Task: estimate the r²SCAN result for ZrCoIrAl in F4̄3m, cubic.
Answer: Bader partial charge averaged over Zr sites 1.65 e, Bader partial charge averaged over Co sites -0.57 e, Bader partial charge averaged over Ir sites -2.78 e and Bader partial charge averaged over Al sites 1.70 e

Task: estimate the r2SCAN+rVV10 result for Rb₂MnSiTe₄ in I4̄2m, tetragonal.
Answer: Bader partial charge averaged over Rb sites 0.78 e, Bader partial charge averaged over Mn sites 0.97 e, Bader partial charge averaged over Si sites 0.86 e and Bader partial charge averaged over Te sites -0.84 e

Task: estimate the r²SCAN result for Y₂Au₄Al₃ in Cmce, orthorhombic.
Answer: Bader partial charge averaged over Y sites 1.76 e, Bader partial charge averaged over Au sites -2.07 e and Bader partial charge averaged over Al sites 1.59 e

Task: estimate the r²SCAN result for AcZr₂F₁₁ in Ibam, orthorhombic.
Answer: Bader partial charge averaged over Ac sites 2.56 e, Bader partial charge averaged over Zr sites 2.92 e and Bader partial charge averaged over F sites -0.76 e

Q: What does r²SCAN give for Ga₂GeV₁₂S₂₄ in Imm2, orthorhombic?
A: The Bader partial charge averaged over Ga sites is 1.31 e, the Bader partial charge averaged over Ge sites is 1.36 e, the Bader partial charge averaged over V sites is 1.49 e and the Bader partial charge averaged over S sites is -0.91 e.

Task: estimate the r²SCAN result for Y₄ScZn₅ in P4/mmm, tetragonal.
Answer: Bader partial charge averaged over Y sites 1.48 e, Bader partial charge averaged over Sc sites 1.44 e and Bader partial charge averaged over Zn sites -1.47 e

Q: What does r²SCAN give for RaCuSF in P4/nmm, tetragonal?
A: The Bader partial charge averaged over Ra sites is 1.61 e, the Bader partial charge averaged over Cu sites is 0.44 e, the Bader partial charge averaged over S sites is -1.18 e and the Bader partial charge averaged over F sites is -0.87 e.

Q: What does r²SCAN give for Rh₂HfGa in I4/mmm, tetragonal?
A: The Bader partial charge averaged over Rh sites is -1.00 e, the Bader partial charge averaged over Hf sites is 1.73 e and the Bader partial charge averaged over Ga sites is 0.27 e.

Q: What does r²SCAN give for Sc₂RhPd in Fm3̄m, cubic?
A: The Bader partial charge averaged over Sc sites is 1.59 e, the Bader partial charge averaged over Rh sites is -1.72 e and the Bader partial charge averaged over Pd sites is -1.45 e.

Q: What does r2SCAN+rVV10 give for LaEuTe2 in R-3m?
A: The Bader partial charge averaged over La sites is 1.55 e, the Bader partial charge averaged over Eu sites is 1.34 e and the Bader partial charge averaged over Te sites is -1.45 e.

Q: What does r2SCAN+rVV10 give for C18H8O2S2 in P21/c?
A: The Bader partial charge averaged over C sites is 0.04 e, the Bader partial charge averaged over H sites is 0.12 e, the Bader partial charge averaged over O sites is -1.19 e and the Bader partial charge averaged over S sites is 0.34 e.

Q: What does r²SCAN give for ZrGe₃ in Cmcm, orthorhombic?
A: The Bader partial charge averaged over Zr sites is 1.47 e and the Bader partial charge averaged over Ge sites is -0.49 e.

Task: estimate the r2SCAN+rVV10 result for WMo3Se8 in P-6m2.
Answer: Bader partial charge averaged over W sites 1.17 e, Bader partial charge averaged over Mo sites 1.06 e and Bader partial charge averaged over Se sites -0.54 e

Task: estimate the r²SCAN result for Ba₂Au₃Al₄Si in P4̄m2, tetragonal.
Answer: Bader partial charge averaged over Ba sites 1.24 e, Bader partial charge averaged over Au sites -2.25 e, Bader partial charge averaged over Al sites 1.41 e and Bader partial charge averaged over Si sites -1.37 e

Q: What does r²SCAN give for Li₄MnPu₃Se₈ in R3̄m, rhombohedral?
A: The Bader partial charge averaged over Li sites is 0.91 e, the Bader partial charge averaged over Mn sites is 1.21 e, the Bader partial charge averaged over Pu sites is 1.76 e and the Bader partial charge averaged over Se sites is -1.27 e.

Q: What does r²SCAN give for Ca₂RhB₁₀ in Pbam, orthorhombic?
A: The Bader partial charge averaged over Ca sites is 1.52 e, the Bader partial charge averaged over Rh sites is -0.34 e and the Bader partial charge averaged over B sites is -0.27 e.